r²SCAN+rVV10 predicts that one H2O molecule in amorphous InGaZnO4 (at one cell's lowest site, centred 2.07 Å from the nearest atom of the undisturbed glass, closest contact H to O 1.62 Å, at rest) (remark: a learned potential made the glass; for the intact gas, which may also react with the glass) has a harmonic wavenumber of the guest with the glass held still (highest mode) of 3250 cm-1, a harmonic wavenumber of the guest with the glass held still (2nd highest mode) of 2800 cm-1, a harmonic wavenumber of the guest with the glass held still (3rd highest mode) of 1560 cm-1, a harmonic wavenumber of the guest with the glass held still (4th highest mode) of 1070 cm-1, a harmonic wavenumber of the guest with the glass held still (5th highest mode) of 1030 cm-1 and a harmonic wavenumber of the guest with the glass held still (6th highest mode) of 670 cm-1.
RPBE on rescaled r²SCAN geometries gives a F interstitial defect (F_i) in cubic W (space group Im-3m) (lowest-energy site, F coordinated by 4 W, relative to gas-phase F2) (remark: not checked against measurements) a solution energy (without zero-point energy) of 3.30 eV and a solution energy (with zero-point energy from r2SCAN) of 3.37 eV.